First-principles data

* XeF2 adsorbed on α-quartz SiO2(0001) with 9.7 geminal silanols per nm², coverage 0.70 per nm², intact: HSE06-D3//r2SCAN+rVV10 (remark: the same calculation in r2SCAN+rVV10 missed its lab check) adsorption energy (negative if bound) -0.31 eV
* SO2 adsorbed on bare monoclinic HfO2(-111), coverage 0.76 per nm², intact: rev-vdW-DF2//r2SCAN+rVV10 (remark: not checked against measurements) adsorption energy (negative if bound) -2.00 eV
* RuCp2 adsorbed on β-Si3N4(0001) with 6.0 OH and 6.0 NH per nm², non-dissociative adsorption, θ = 0.67 nm⁻²: RPA+rSE@PBEsol//r2SCAN+rVV10 (remark: not checked against measurements; the surface is metastable, as it has a lower form) adsorption energy (negative if bound) -0.56 eV
* HNEtMe adsorbed on Si(100)-(2×1), with one Cl on each dimer atom, non-dissociative adsorption, θ = 0.85 nm⁻²: r2SCAN+rVV10 (remark: not checked against measurements) adsorption energy (negative if bound) -0.31 eV
* Ru(dmpd)2 adsorbed on Ru(10-15), dmpd: 2,4-dimethylpentadienyl: r2SCAN+rVV10//rev-vdW-DF2 (remark: the same calculation in rev-vdW-DF2 missed its lab check; some starts fell apart, so it may be short-lived) adsorption energy (negative if bound) -5.34 eV, formation energy (against Ru(s), CH4(g) and H2(g)) 10.29 eV
* MoO$_2$Cl$_2$ on bare La$_2$O$_3$(0001) in its hexagonal polymorph, non-dissociative adsorption, θ = 0.83 nm⁻²: ωB97M-V//r2SCAN+rVV10 (remark: not checked against measurements) adsorption energy (negative if bound) -2.52 eV
* AlMe2Cl adsorbed on GaAs(100)-(2×2), ending in As dimers with one H each, non-dissociative adsorption, θ = 0.78 nm⁻²: HSE06-D3//r2SCAN+rVV10 (remark: not checked against measurements; counts from the monomer, though the vapour can be largely dimers) adsorption energy (negative if bound) -1.36 eV
* EtOH adsorbed on fluorinated α-Al2O3(0001), with 15.3 bridging F per nm², coverage 0.73 per nm², intact: r2SCAN+rVV10 (remark: not checked against measurements) adsorption energy (negative if bound) -0.29 eV